DFT results

compound & space group & system & functional & shortest P-Ni distance [Å] & shortest P-Al distance [Å] & distance of P from the nearest ideal Al site (a vacated one) [Å] \\
\hline
Ni$_{2}$Al$_{3}$ & P-3m1, #164 & P at a vacancy trap on the Al sublattice, most stable Al vacancy site, P with 5 Ni and 6 Al neighbors & r²SCAN & 2.35 & 2.75 & 0.01 \\